DFT results

Compound & Symmetry & Case & Method & Remark & Result \\
\hline
PbHgNa2 & Cmcm & r2SCAN-optimized geometry, lattice parameters a > b > c & HSE & - & ballistic conductance per area (across the (111) plane) 0.133 ×10¹⁵ S/m² \\
IrV2B2 & Pnnm & DFT-r2SCAN optimised structure, c_0 < a_0 < b_0 & r²SCAN with spin–orbit coupling & - & ballistic conductance per area (across the (111) plane) 0.592 ×10¹⁵ S/m² \\
Pd2CaGe2 & I4/mmm & r²SCAN geometry & r²SCAN & - & ballistic conductance per area (across the (001) plane) 0.628 ×10¹⁵ S/m²; ballistic conductance per area (across the (100) plane) 0.673 ×10¹⁵ S/m²; ballistic conductance per area (across the (110) plane) 0.662 ×10¹⁵ S/m²; ballistic conductance per area (across the (101) plane) 0.679 ×10¹⁵ S/m²; ballistic conductance per area (across the (111) plane) 0.676 ×10¹⁵ S/m² \\
Ti2ZrH4 & Fd-3m & r²SCAN geometry & r²SCAN with spin–orbit coupling & its Fermi surface is small, so slight doping could change this greatly & ballistic conductance per area (across the (001) plane) 0.0284 ×10¹⁵ S/m²; ballistic conductance per area (across the (110) plane) 0.0291 ×10¹⁵ S/m²; ballistic conductance per area (across the (111) plane) 0.0288 ×10¹⁵ S/m² \\
PtZr & Cmcm & r²SCAN meta-GGA geometry, axes labelled b, c, a from longest to shortest & r²SCAN with spin–orbit coupling & the lattice has imaginary phonons at 295 K in one or more functionals & ballistic conductance per area (across the (001) plane) 0.329 ×10¹⁵ S/m²; ballistic conductance per area (across the (100) plane) 0.474 ×10¹⁵ S/m²; ballistic conductance per area (across the (010) plane) 0.321 ×10¹⁵ S/m²; ballistic conductance per area (across the (110) plane) 0.463 ×10¹⁵ S/m²; ballistic conductance per area (across the (101) plane) 0.450 ×10¹⁵ S/m²; ballistic conductance per area (across the (011) plane) 0.321 ×10¹⁵ S/m² \\
PdBa & Cmcm & r²SCAN meta-GGA geometry, axes labelled b, c, a from longest to shortest & GGA-PBEsol & - & ballistic conductance per area (across the (001) plane) 0.127 ×10¹⁵ S/m²; ballistic conductance per area (across the (100) plane) 0.0712 ×10¹⁵ S/m²; ballistic conductance per area (across the (010) plane) 0.0747 ×10¹⁵ S/m²; ballistic conductance per area (across the (110) plane) 0.0732 ×10¹⁵ S/m²; ballistic conductance per area (across the (101) plane) 0.110 ×10¹⁵ S/m²; ballistic conductance per area (across the (011) plane) 0.125 ×10¹⁵ S/m² \\
RuB2-type OsB2 & - & r²SCAN meta-GGA geometry, axes labelled b, c, a from longest to shortest & LAK & - & ballistic conductance per area (across the (111) plane) 0.469 ×10¹⁵ S/m² \\
Nb2B3 & Cmcm & - & r²SCAN & not checked against measurements & ballistic conductance per area (across the (111) plane) 0.730 ×10¹⁵ S/m²; ballistic conductance per area (mean over all planes) 0.694 ×10¹⁵ S/m² \\
Pd2B & Pnnm & DFT-r2SCAN optimised structure, c_0 < a_0 < b_0 & LAK & - & ballistic conductance per area (across the (111) plane) 0.547 ×10¹⁵ S/m² \\
Tl & P6_3/mmc & r²SCAN geometry & LAK & - & ballistic conductance per area (across the (0001) plane) 0.785 ×10¹⁵ S/m²; ballistic conductance per area (across the (10-10) plane) 0.593 ×10¹⁵ S/m²; ballistic conductance per area (across the (11-20) plane) 0.562 ×10¹⁵ S/m²; ballistic conductance per area (across the (10-11) plane) 0.648 ×10¹⁵ S/m² \\
WYC2 & Pnma & r²SCAN geometry, b < a < c setting & r²SCAN with spin–orbit coupling & - & ballistic conductance per area (across the (111) plane) 0.362 ×10¹⁵ S/m² \\
Cu3Au-type Ir3Ti & - & r²SCAN geometry & r²SCAN with spin–orbit coupling & - & ballistic conductance per area (across the (001) plane) 0.879 ×10¹⁵ S/m²; ballistic conductance per area (across the (110) plane) 0.858 ×10¹⁵ S/m²; ballistic conductance per area (across the (111) plane) 0.861 ×10¹⁵ S/m² \\
PtScP & Pnma & r²SCAN geometry, b < a < c setting & GGA-PBEsol & - & ballistic conductance per area (across the (001) plane) 0.0496 ×10¹⁵ S/m²; ballistic conductance per area (across the (100) plane) 0.0457 ×10¹⁵ S/m²; ballistic conductance per area (across the (010) plane) 0.0565 ×10¹⁵ S/m²; ballistic conductance per area (across the (110) plane) 0.0544 ×10¹⁵ S/m²; ballistic conductance per area (across the (101) plane) 0.0464 ×10¹⁵ S/m²; ballistic conductance per area (across the (011) plane) 0.0554 ×10¹⁵ S/m² \\
CrB-type VB & Cmcm & - & r²SCAN (VASP) & not checked against measurements & ballistic conductance per area (across the (001) plane) 0.611 ×10¹⁵ S/m²; ballistic conductance per area (across the (100) plane) 0.476 ×10¹⁵ S/m²; ballistic conductance per area (across the (010) plane) 0.604 ×10¹⁵ S/m²; ballistic conductance per area (across the (110) plane) 0.494 ×10¹⁵ S/m²; ballistic conductance per area (across the (101) plane) 0.526 ×10¹⁵ S/m²; ballistic conductance per area (across the (011) plane) 0.605 ×10¹⁵ S/m² \\
LaZn2 & Imma & r2SCAN structure, axes a < c < b & HSE & - & ballistic conductance per area (across the (111) plane) 0.516 ×10¹⁵ S/m² \\
cubic LuH2 & - & r²SCAN geometry & r²SCAN & - & ballistic conductance per area (across the (001) plane) 0.495 ×10¹⁵ S/m²; ballistic conductance per area (across the (110) plane) 0.534 ×10¹⁵ S/m²; ballistic conductance per area (across the (111) plane) 0.567 ×10¹⁵ S/m² \\
Be2Re & P6_3/mmc & r²SCAN geometry & r²SCAN & - & ballistic conductance per area (across the (0001) plane) 0.881 ×10¹⁵ S/m²; ballistic conductance per area (across the (10-10) plane) 0.706 ×10¹⁵ S/m²; ballistic conductance per area (across the (11-20) plane) 0.706 ×10¹⁵ S/m²; ballistic conductance per area (across the (10-11) plane) 0.766 ×10¹⁵ S/m² \\
B27 TiSi & - & structure optimized with r2SCAN, axes chosen so that a > c > b & r²SCAN & - & ballistic conductance per area (across the (001) plane) 0.231 ×10¹⁵ S/m²; ballistic conductance per area (across the (100) plane) 0.235 ×10¹⁵ S/m²; ballistic conductance per area (across the (010) plane) 0.249 ×10¹⁵ S/m²; ballistic conductance per area (across the (110) plane) 0.244 ×10¹⁵ S/m²; ballistic conductance per area (across the (101) plane) 0.238 ×10¹⁵ S/m²; ballistic conductance per area (across the (011) plane) 0.247 ×10¹⁵ S/m² \\
MoP2 & Cmc2_1 & r²SCAN meta-GGA geometry, axes labelled b, c, a from longest to shortest & GGA-PBEsol & - & ballistic conductance per area (across the (001) plane) 0.193 ×10¹⁵ S/m²; ballistic conductance per area (across the (100) plane) 0.177 ×10¹⁵ S/m²; ballistic conductance per area (across the (010) plane) 0.0977 ×10¹⁵ S/m²; ballistic conductance per area (across the (110) plane) 0.173 ×10¹⁵ S/m²; ballistic conductance per area (across the (101) plane) 0.178 ×10¹⁵ S/m²; ballistic conductance per area (across the (011) plane) 0.187 ×10¹⁵ S/m² \\
NbHg3F6 & P-31m & r²SCAN geometry & r²SCAN with spin–orbit coupling & without dispersion, so weakly bound layers or chains may lie too far apart & ballistic conductance per area (across the (0001) plane) 0.00453 ×10¹⁵ S/m²; ballistic conductance per area (across the (10-10) plane) 0.390 ×10¹⁵ S/m²; ballistic conductance per area (across the (11-20) plane) 0.385 ×10¹⁵ S/m²; ballistic conductance per area (across the (10-11) plane) 0.336 ×10¹⁵ S/m² \\
oP10-CrB4 & - & DFT-r2SCAN optimised structure, c_0 < a_0 < b_0 & GGA-PBEsol & - & ballistic conductance per area (across the (001) plane) 0.108 ×10¹⁵ S/m²; ballistic conductance per area (across the (100) plane) 0.235 ×10¹⁵ S/m²; ballistic conductance per area (across the (010) plane) 0.185 ×10¹⁵ S/m²; ballistic conductance per area (across the (110) plane) 0.214 ×10¹⁵ S/m²; ballistic conductance per area (across the (101) plane) 0.154 ×10¹⁵ S/m²; ballistic conductance per area (across the (011) plane) 0.132 ×10¹⁵ S/m² \\
beta′-AgMg & - & - & GGA-PBEsol & not checked against measurements & ballistic conductance per area (across the (001) plane) 0.806 ×10¹⁵ S/m²; ballistic conductance per area (across the (110) plane) 0.814 ×10¹⁵ S/m²; ballistic conductance per area (across the (111) plane) 0.864 ×10¹⁵ S/m²; ballistic conductance per area (mean over all planes) 0.826 ×10¹⁵ S/m² \\
Tl-1212 Cu2CaSr2TlO7 & - & r²SCAN geometry & r²SCAN & - & ballistic conductance per area (across the (001) plane) 0.0328 ×10¹⁵ S/m²; ballistic conductance per area (across the (100) plane) 0.246 ×10¹⁵ S/m²; ballistic conductance per area (across the (110) plane) 0.240 ×10¹⁵ S/m²; ballistic conductance per area (across the (101) plane) 0.238 ×10¹⁵ S/m²; ballistic conductance per area (across the (111) plane) 0.235 ×10¹⁵ S/m² \\
AlTa3C2 & P6_3/mmc & - & r²SCAN with spin–orbit coupling & not checked against measurements & ballistic conductance per area (across the (0001) plane) 0.0585 ×10¹⁵ S/m²; ballistic conductance per area (across the (10-10) plane) 0.0659 ×10¹⁵ S/m²; ballistic conductance per area (across the (11-20) plane) 0.0660 ×10¹⁵ S/m²; ballistic conductance per area (across the (10-11) plane) 0.0658 ×10¹⁵ S/m²; ballistic conductance per area (mean over all planes) 0.0640 ×10¹⁵ S/m² \\
In2IrLi & Fm-3m & r²SCAN geometry & r²SCAN & - & ballistic conductance per area (across the (001) plane) 0.779 ×10¹⁵ S/m²; ballistic conductance per area (across the (110) plane) 0.759 ×10¹⁵ S/m²; ballistic conductance per area (across the (111) plane) 0.771 ×10¹⁵ S/m² \\
Co2YSi2 & I4/mmm & - & GGA-PBEsol & not checked against measurements & ballistic conductance per area (across the (001) plane) 0.611 ×10¹⁵ S/m²; ballistic conductance per area (across the (100) plane) 0.488 ×10¹⁵ S/m²; ballistic conductance per area (across the (110) plane) 0.481 ×10¹⁵ S/m²; ballistic conductance per area (across the (101) plane) 0.517 ×10¹⁵ S/m²; ballistic conductance per area (across the (111) plane) 0.504 ×10¹⁵ S/m²; ballistic conductance per area (mean over all planes) 0.544 ×10¹⁵ S/m² \\
rocksalt YSb & - & r²SCAN geometry & GGA-PBEsol & without dispersion, so weakly bound layers or chains may lie too far apart & ballistic conductance per area (across the (001) plane) 0.130 ×10¹⁵ S/m²; ballistic conductance per area (across the (110) plane) 0.134 ×10¹⁵ S/m²; ballistic conductance per area (across the (111) plane) 0.137 ×10¹⁵ S/m² \\
TiRe & Pm-3m & - & HSE & not checked against measurements & ballistic conductance per area (across the (001) plane) 1.22 ×10¹⁵ S/m²; ballistic conductance per area (across the (110) plane) 1.18 ×10¹⁵ S/m²; ballistic conductance per area (across the (111) plane) 1.19 ×10¹⁵ S/m²; ballistic conductance per area (mean over all planes) 1.19 ×10¹⁵ S/m² \\
SnNi2Hf2 & P4/mbm & - & TASK & not checked against measurements; the lattice has imaginary phonons at 295 K in one or more functionals & ballistic conductance per area (across the (001) plane) 0.703 ×10¹⁵ S/m²; ballistic conductance per area (across the (100) plane) 0.242 ×10¹⁵ S/m²; ballistic conductance per area (across the (110) plane) 0.234 ×10¹⁵ S/m²; ballistic conductance per area (across the (101) plane) 0.650 ×10¹⁵ S/m²; ballistic conductance per area (across the (111) plane) 0.609 ×10¹⁵ S/m²; ballistic conductance per area (mean over all planes) 0.437 ×10¹⁵ S/m² \\
Nb & - & - & r²SCAN & not checked against measurements & ballistic conductance per area (across the (001) plane) 1.93 ×10¹⁵ S/m²; ballistic conductance per area (across the (110) plane) 1.87 ×10¹⁵ S/m²; ballistic conductance per area (across the (111) plane) 1.88 ×10¹⁵ S/m²; ballistic conductance per area (mean over all planes) 1.89 ×10¹⁵ S/m² \\
Hg2Rb & Imma & r2SCAN-relaxed structure, a < b < c & HSE & - & ballistic conductance per area (across the (001) plane) 0.298 ×10¹⁵ S/m²; ballistic conductance per area (across the (100) plane) 0.375 ×10¹⁵ S/m²; ballistic conductance per area (across the (010) plane) 0.366 ×10¹⁵ S/m²; ballistic conductance per area (across the (110) plane) 0.369 ×10¹⁵ S/m²; ballistic conductance per area (across the (101) plane) 0.346 ×10¹⁵ S/m²; ballistic conductance per area (across the (011) plane) 0.328 ×10¹⁵ S/m² \\
Ni3Sn & Pmmn & r2SCAN structure, axes a < c < b & r²SCAN & - & ballistic conductance per area (across the (001) plane) 0.754 ×10¹⁵ S/m²; ballistic conductance per area (across the (100) plane) 0.772 ×10¹⁵ S/m²; ballistic conductance per area (across the (010) plane) 0.673 ×10¹⁵ S/m²; ballistic conductance per area (across the (110) plane) 0.761 ×10¹⁵ S/m²; ballistic conductance per area (across the (101) plane) 0.811 ×10¹⁵ S/m²; ballistic conductance per area (across the (011) plane) 0.700 ×10¹⁵ S/m² \\